Calculated properties

formula	symmetry	functional	computed band gap [eV]
tetragonal O5 Pb2 Ti2	P4/mmm	vdW-DF3-opt2	0.00